Computed values

LiTbS₂ in R3̄m, (0001) surface
functional: band alignment (HSE06, as a correction to r2SCAN+rVV10)
remark: 4f levels left out
HSE06 limiting barrier height for carriers from GaAs: -0.14 eV
hole barrier height Φh from GaAs (HSE06, most stable facet): -0.14 eV
conduction-band discontinuity with respect to GaAs (HSE06 hybrid functional, lowest-energy surface): 1.38 eV

B3 MgSe, (110) surface
functional: band alignment (HSE06, as a correction to r2SCAN+rVV10)
HSE06 limiting barrier height for carriers from GaAs: 0.63 eV
hole barrier height Φh from GaAs (HSE06, most stable facet): 1.60 eV
conduction-band discontinuity with respect to GaAs (HSE06 hybrid functional, lowest-energy surface): 0.63 eV

Sr₂CaTi₃O₉ in P4/mmm, (110) surface
functional: band alignment (HSE06, as a correction to r2SCAN+rVV10)
remark: about 0.4 eV more on a face of like energy; the crystal distorts in a learned potential
HSE06 limiting barrier height for carriers from GaAs: 0.03 eV

Sr2MgTi3O9 in P4/mmm, (001) surface
functional: band alignment (HSE06, as a correction to r2SCAN+rVV10)
remark: a learned potential puts a cut that couldn't be used 0.33 J/m² lower; the crystal distorts in a learned potential
HSE06 limiting barrier height for carriers from GaAs: -0.33 eV
hole barrier height Φh from GaAs (HSE06, most stable facet): 2.27 eV
conduction-band discontinuity with respect to GaAs (HSE06 hybrid functional, lowest-energy surface): -0.33 eV

Ba₂MgTi₃O₉ in P4/mmm, (001) surface
functional: band alignment (HSE06, as a correction to r2SCAN+rVV10)
remark: a learned potential puts a cut that couldn't be used 0.29 J/m² lower; the crystal distorts in a learned potential
HSE06 limiting barrier height for carriers from GaAs: -0.42 eV
hole barrier height Φh from GaAs (HSE06, most stable facet): 2.22 eV
conduction-band discontinuity with respect to GaAs (HSE06 hybrid functional, lowest-energy surface): -0.42 eV